Calculated properties

Calculations on a Si dangling bond (backed by three N) near the interface of SiO2 on Si3N4 (model 2) (2.3 Å into the amorphous Si3N4 from interface 1) with TASK (remark: one site in one model; the same calculation in HSE06 missed its lab check) yield a thermodynamic transition level ε(+1/0) relative to the valence band maximum of amorphous Si3N4 of 0.89 eV and a thermodynamic transition level ε(0/-1) relative to the valence band maximum of amorphous Si3N4 of 2.51 eV.